low-density a-InGaZnO₄ (ρ = 5.53 g/cm³), O atom (bonded to 2 In and 2 Ga; 3.66 Å from the defect) at interstitial H (charge +1; as a hydroxyl; nearest metals In at 2.6 Å, In at 2.6 Å, Zn at 2.8 Å, Ga at 3.0 Å and Ga at 3.0 Å) / LAK on r²SCAN geometries (remark: such values missed their lab check; a learned potential made the glass) / nuclear quadrupole coupling constant C_Q of ¹⁷O: 1.51 MHz